formula & method & result & experimental value \\
\hline
spinel-type K2Hg(CN)4 & PBE+D3 & lattice constant a 12.836 Å & a = 12.79 Å (H1_1 (spinel type), diffraction) \\
antifluorite K2Te & RPBE & energy of formation -1.04 eV per atom & - \\